Computed values

hexagonal YZn5 [P6/mmm, no. 191]; r²SCAN; ρ(300 K) for 8 nm × 8 nm wire (r2SCAN, SOC-corrected where applicable) 21.5 μΩ·cm; r2SCAN Drude scattering time τ of electrons at 300 K, including any SOC correction 10.6 fs; Ziman resistivity ρe-ph at T = 77 K (r²SCAN plus SOC correction, if any) 3.00 μΩ·cm; r2SCAN plasma energy including any spin-orbit correction 5.37 eV; temperature coefficient of the phonon-limited resistivity at 300 K (r2SCAN, with any spin-orbit correction) 0.351 % per K; electrical resistivity anisotropy ratio (max/min) 1.58
hexagonal Sc3AlB4 [P-6m2, no. 187], spin-orbit: if heavy; r²SCAN; ρ(300 K) for 8 nm × 8 nm wire (r2SCAN, SOC-corrected where applicable) 27.0 μΩ·cm